compound & symmetry & system & theory & remark & result \\
\hline
the gas-phase ion-pair formation e⁻ + SeHPh → SePh⁺ + H⁻ + e⁻ & - & - & B2GP-PLYP-D3(BJ)//ωB97X-D3(BJ) & not checked against measurements & thermochemical threshold Eth(0 K) 10.68 eV \\
reaction WOBr3(g) → WBr3(g) + O(g) & - & - & r2SCAN-D4//ωB97X-D3(BJ) & not checked against measurements & bond dissociation energy (BDE) at 0 K 7.29 eV \\
perovskite modification of SrZrO3 & - & (001) thin film at a biaxial misfit strain of +1%, Pnma symmetry, a ≤ b in pseudocubic notation, single-domain state at 0 K, mechanically clamped & LDA & not checked against measurements & average total (electronic + ionic) dielectric constant 34.9; out-of-plane ε(0) 33.1; static dielectric tensor component εaa 35.8; static relative permittivity along the b axis 35.8; c-axis static κ 33.1 \\
CuAl & #12 & randomly placed Cu vacancies, Cu-site fraction 12%, overall site fraction 6.0/100, no phonons, direction-averaged & r2SCAN + Kubo-Greenwood on PBEsol geometries & not checked against measurements; over 15% unsure, as the sampled cells differ & residual (zero-temperature) resistivity 15.1 μΩ·cm; ratio of residual resistivity ρ0 to defect content 2.5 μΩ cm per % of sites \\
reaction Al(EtCp)I2* → AlI2* + (EtCp)* on Al/Co-terminated CoAl(110) & - & - & r2SCAN+rVV10//rev-vdW-DF2 & the same calculation in rev-vdW-DF2 missed its lab check; a bond is so stretched that an adsorbate may be little more than its pieces; the energy of spin polarization is rev-vdW-DF2's; the program warned about an electronic state; the barrier may be far too high, as the path may not begin at the reactant's lowest pose; the slab's lower magnetic state isn't used & activation energy (Ea) relative to the adsorbed reactant state 1.67 eV \\
decomposition of adsorbed Ti(CH3)(NH)Cl3 to adsorbed Ti(CH3)Cl3 and adsorbed NH on N/Ti-terminated TiN(100) & - & - & harmonic transition-state theory on optB88-vdW//rev-vdW-DF2 & the same calculation in rev-vdW-DF2 missed its lab check on barriers; the barrier may be too low, as DFT didn't follow the whole path & log10 of the forward rate constant in s⁻¹ at 200 °C -8.8; log10 of the forward rate constant in s⁻¹ at 300 °C -5.1; log10 of the forward rate constant in s⁻¹ at 400 °C -2.6; log10 of the reverse rate constant in s⁻¹ at 300 °C, per site at unit coverages -0.5 \\
H2 on an otherwise clean Ru(0001) surface & - & 0.99 intact molecules per nm² & r2SCAN+rVV10 & partly dissociated, with a bond stretched by over 18%; at best metastable, as a reacted form is lower in r2SCAN+rVV10 & slab deformation energy 0.09 eV; ΔE_def of the adsorbate 0.50 eV; adsorbate-slab interaction energy, excluding deformation energies -1.27 eV; Ec^nl contribution to E_ads -0.08 eV; change in zero-point energy upon adsorption 0.07 eV; highest harmonic vibrational frequency of the adsorbate 2188 cm-1 \\
gas-phase dissociative electron attachment e⁻ + GaMe(OSiMe3) → Ga(OSiMe3) + CH3⁻ & - & - & ωB97M-V//ωB97X-D3(BJ) & not checked against measurements & thermochemical threshold Eth(0 K) 0.69 eV \\
gas-phase W(NH2)2⁺ production via e⁻ + W(NH2)3 → W(NH2)2⁺ + NH2 + 2e⁻ & - & - & ωB97M-V//ωB97X-D3(BJ) & not checked against measurements & thermochemical threshold Eth(0 K) 10.65 eV \\
V_Si near the interface of Si0.75Ge0.25 grown pseudomorphically on Si(001) & - & d_int = 7.6 Å in Si0.75Ge0.25 (interface #1), 1NN shell: 1 Ge, 3 Si & r²SCAN & one site in one model; the same calculation in HSE06 missed its lab check & (0/-1) charge transition level above the VBM of Si0.75Ge0.25 0.34 eV; (-1/-2) charge transition level above the VBM of Si0.75Ge0.25 0.54 eV \\
a-In–Ga–Zn–O with cation ratio In:Ga:Zn = 1:3:6 & - & Ga atom (bonded to 5 O at 1.84 to 2.34 Å), non-defective cell, melt-quench realization 1 & r2SCAN with semicore states & such values missed their lab check; a learned potential made the glass; the sign means little, as η is near 1 & gallium-71 quadrupolar coupling C_Q -22.4 MHz \\
β-trisilicon tetranitride & - & Ge_Si-V_Si pair, global-minimum configuration found for each charge state & HSE06 & the supercell may bias an open shell's anisotropy; not checked against measurements & rate of change of the formation energy with equibiaxial tensile strain in (001), charge -1, Fermi level at the top of the valence band -4 meV/%; strain sensitivity of the defect formation energy under [100] uniaxial tensile stress, signed minimum over orientations (q = -1, Fermi level at VBM) -57 meV/%; upper limit over orientations of the formation energy vs. tensile strain slope, uniaxial stress along [100], charge -1, Fermi energy at the valence band edge 105 meV/% \\